Simulation summary

| Formula | Space group | System | Theory | Remark | Share of the mode's kinetic energy (on an N 1.56 Å from the defect's B, the higher in share of 2 such) | Share of the mode's kinetic energy (on an N 1.56 Å from the defect's B, the lower in share of 2 such) | Share of the mode's kinetic energy (on an N 1.46 Å from the defect's B) | Share of the mode's kinetic energy (on the defect's B) |
|---|---|---|---|---|---|---|---|---|
| wurtzite GaN | P6_3mc | B–Ca defect pair (B_Ga–Ca_Ga), charge -1, Cs symmetry, local vibrational mode: the 3rd highest of 8 found about its light atoms, mostly of atoms other than the defect's B | DFT (r2SCAN) | the structure may be metastable in r2SCAN | 0.31 | 0.31 | 0.23 | 0.06 |